Calculated properties

Q: What does PET-OMat-S (machine-learned potential) give for moganite (silicon dioxide) (C2/c) (uniaxial strain ∥ [001]: +2%, transverse dimensions constant)?
A: The E_strain is 1.050 meV/atom and the uniaxial stress σ (positive in tension) is 1.313 GPa.

Q: What does PET-OMat-S (machine-learned potential) give for 3R-silver nickelate (under uniaxial strain of -1.6% in the [11-20] direction)?
A: The E_strain is 0.731 meV/atom and the uniaxial stress σ (positive in tension) is -1.155 GPa.

Task: estimate the PET-MAD-S 1.6 (machine-learned potential) result for TiO2(B) (C2/m) (-0.75% uniaxial strain along [010]).
Answer: E_strain 0.473 meV/atom and uniaxial stress σ (positive in tension) -1.712 GPa

Task: estimate the DFT-PBEsol result for WMoO6 (Amm2) (+2% biaxial strain in the (001) plane, other dimensions held).
Answer: E_strain 12.43 meV/atom and average in-plane normal stress (+ tensile, − compressive) 6.840 GPa

Task: estimate the DFT-PBE result for NbSiC2 (P3m1) (+1% biaxial strain in the (0001) plane).
Answer: E_strain 2.560 meV/atom and average in-plane normal stress (+ tensile, − compressive) 3.780 GPa

Q: What does PBE+D3(BJ) give for ordered W0.5Mo0.5Se2 (Pmma) ((001) in-plane biaxial strain of +1%, no out-of-plane cell relaxation)?
A: The E_strain is 1.686 meV/atom and the average in-plane normal stress (+ tensile, − compressive) is 1.322 GPa.

Q: What does PET-OMAD-S (machine-learned potential) give for ordered Hg0.5Cd0.5S0.5Te0.5 (R3m) (under biaxial strain of -1.5% in the (10-10) plane)?
A: The E_strain is 2.870 meV/atom and the average in-plane normal stress (+ tensile, − compressive) is -1.011 GPa.

Task: estimate the DFT-PBEsol result for zirconium orthosilicate (P4/nbm) (shear strain of +3% between the [100] and [001] directions).
Answer: E_strain 2.787 meV/atom and shearing stress (τ) 3.047 GPa

Task: estimate the PET-OMAD-S+D3(BJ) (machine-learned potential) result for ε-InSe (P-6m2) (-2% biaxial strain in the (0001) plane).
Answer: E_strain 5.749 meV/atom and average in-plane normal stress (+ tensile, − compressive) -1.746 GPa

Task: estimate the rev-vdW-DF2 result for GeBi2Sb2Te7 (P-3m1) (under biaxial strain of -0.5% in the (0001) plane).
Answer: E_strain 0.423 meV/atom and average in-plane normal stress (+ tensile, − compressive) -0.341 GPa

Q: What does DFT-PBE give for a sheet of W2SSe3 (+3% uniaxial strain in its plane, at right angles to a shortest lattice vector, other dimensions held)?
A: The E_strain is 10.04 meV/atom and the 2D uniaxial stress σ (positive in tension) is 3.391 N/m.

Task: estimate the PET-MAD-S 1.6 (machine-learned potential) result for 4H-silicon carbide (under biaxial strain of +2.4% in the (0001) plane).
Answer: E_strain 19.69 meV/atom and average in-plane normal stress (+ tensile, − compressive) 12.20 GPa